First-principles data

Within PBEsol, HfZr2CN2 in No. 12 is found to have a shortest distance from Hf to its first shell of neighbours of 2.246 Å and a longest distance from Hf to its first shell of neighbours of 2.300 Å.

Within PBEsol, HfGeSi2O8 in Pm is found to have a shortest distance from Hf to its first shell of neighbours of 2.003 Å and a longest distance from Hf to its first shell of neighbours of 2.099 Å.

HfTeF2 in No. 123 (+2% biaxial strain in the (001) plane, other dimensions held) was studied in PBEsol (remark: doubtful), where its shortest distance from Hf to its first shell of neighbours equals 2.093 Å and its longest distance from Hf to its first shell of neighbours equals 2.093 Å.

Within rev-vdW-DF2, HfPtS4 in No. 10 is found to have a shortest distance from Hf to its first shell of neighbours of 2.536 Å and a longest distance from Hf to its first shell of neighbours of 2.544 Å.